Formula; Case; Method; Remark; C-Si distance in the transition state (breaking bond) [Å]; Magnitude of the transition state's imaginary frequency (rigid slab) [cm-1]; Net Bader charge on the adsorbate in the transition state [e]; Zero-point correction to the forward barrier [eV]
SiClCH3* → CH3* + SiCl* on Cu(111); -; rev-vdW-DF2; -; 2.67; 139; 0.09; -0.03
SiClCH3* → CH3* + SiCl* on Ir(111); -; rev-vdW-DF2; -; 2.17; 131; 0.95; -0.03
SiCl(CH3)2* → SiClCH3* + CH3* on W(110); -; rev-vdW-DF2; further bonds break past the saddle; 2.31; 273; -0.54; -0.04
*SiHCH3 → *CH3 + *SiH on the Si-terminated (110) facet of Mo3Si; -; rev-vdW-DF2; -; 2.23; 209; -0.42; -0.05
CoSi(100) surface step SiCH2CHCH2(a) → CH2CHCH2(a) + Si(a) (Co/Si-terminated face); -; rev-vdW-DF2; -; 2.23; 76; -0.57; -0.03
cyclo[C(CH2CH3)(SiCl2)CHCHCHCH]* → EtCp* + SiCl2* on Si-terminated NiSi2(111); -; rev-vdW-DF2; -; 2.54; 240; -1.53; -0.07
elementary step SiH2CH3* → CH3* + SiH2* on NiSi(111) with mixed Ni/Si termination; -; rev-vdW-DF2; -; 2.19; 61; -0.11; -0.04
reaction SiCH3* → CH3* + Si* on Si-terminated CoSi2(111) precovered with 16.1 Si per nm²; 1.12 nm² cell; rev-vdW-DF2; -; 2.19; 469; -0.07; -0.11
SiCl2CH3 dissociation into CH3 and SiCl2 on the Ni-terminated (100) surface of δ-Ni2Si (lattice axes b < a < c); -; rev-vdW-DF2; -; 2.90; 108; -0.08; -0.04
reaction SiCl3CH3* → CH3* + SiCl3* on Si-terminated MnP-type RhSi(011) (axes b < a < c); -; rev-vdW-DF2; a structure isn't fully relaxed; 2.64; 173; -0.46; -0.06
SiCl3CH3(ads) → CH3(ads) + SiCl3(ads) on C54-phase TiSi2(111) with Si termination; -; rev-vdW-DF2; -; 2.68; 262; -0.52; -0.08
bond cleavage in SiH2CH3* to yield CH3* and SiH2* on the Si-terminated TiSi(210) slab (bulk cell with b < c < a); -; rev-vdW-DF2; -; 2.84; 118; -0.74; -0.09
*SiCl2CH3 → *CH3 + *SiCl2 on the Si-terminated (10-12) facet of TaSi2; -; rev-vdW-DF2; -; 2.18; 184; -0.50; -0.03
SiHCH3* → CH3* + SiH* on the Si-terminated (10-11) surface of hexagonal MoSi2; -; rev-vdW-DF2; -; 2.20; 220; -0.22; 0.00
the reaction SiCH3* → CH3* + Si* on Si-terminated ZrSi2(021) (axes c < a < b); -; rev-vdW-DF2; -; 2.29; 241; -0.33; -0.04
the reaction SiClCH3* → CH3* + SiCl* on Ru/Si-terminated CsCl-type RuSi(110); -; rev-vdW-DF2; -; 2.26; 187; -0.05; -0.04
reaction SiCH3* → CH3* + Si* on Si-terminated IrSi(011) (axes b < a < c); -; rev-vdW-DF2; -; 2.09; 199; 0.52; -0.05
the reaction Si(CH3)2(CHCH2)* → Si(CH3)2* + CH2CH* on Al-terminated θ-CuAl2(001); -; rev-vdW-DF2; -; 2.53; 46; -2.23; -0.05
SiCH3* → CH3* + Si* on Mo(110); -; rev-vdW-DF2; -; 2.20; 206; -0.47; -0.08
the reaction SiC* → C* + Si* on Si-terminated NbSi2(10-12); -; rev-vdW-DF2; -; 2.38; 25; -2.12; -0.04
the reaction SiClCH3* → CH3* + SiCl* on Ni(111); -; rev-vdW-DF2; -; 2.38; 176; 0.39; -0.03
the reaction SiFCH3* → CH3* + SiF* on Si-terminated tetragonal WSi2(112); -; rev-vdW-DF2; -; 2.10; 152; -0.27; -0.04
reaction cyclo[C(CH3)(NCH3)N(CH3)Si]* → SiN(C(CH3)(NCH3))(CH3)* on Ru(10-11); -; rev-vdW-DF2; DFT didn't follow the whole path; 2.50; 94; 0.25; -0.01
reaction SiCH2CHCH2* → CH2CHCH2* + Si* on Si-terminated PtSi(011) (axes b < a < c); -; rev-vdW-DF2; -; 2.29; 29; -0.10; -0.04